Ag2Cu3 (P4/nmm), (001) surface, 16.4 Å film by r²SCAN -> surface energy σ 1.03 J/m²